Calculated properties

* Ta4GaSi in P4/mcc: r2SCAN electron occupation of the 5d subshell per tantalum atom 4.0, occupied Ta 5d band centre relative to EF -2.37 eV, electron occupation of the 4s subshell per gallium atom 1.0, occupied Ga 4s band centre relative to EF -7.71 eV, electron occupation of the 4p subshell per gallium atom 2.5, occupied Ga 4p band centre relative to EF -3.61 eV